* HfSe2S3 [P21/m]: r2SCAN+rVV10 crystal density 5.12 g/cm^3, formation energy with respect to competing phases 222 meV/atom, cohesive energy 4.26 eV atom⁻¹, N(EF) 0.17 per eV per atom